DFT results

SiC (silicon carbide) in P63mc, Mg substituting for Si at an a-type threading edge dislocation (TED), 4H polytype, Burgers vector 1/3⟨11-20⟩, line along [0001], glide plane (1-100), lowest core structure found, one defect per 10.1 Å of line | r²SCAN | nearest-neighbour distance of Mg in the bulk, charge state -2: 2.09 Å | Löwdin charge of Mg in the bulk, charge state -2: 1.58 e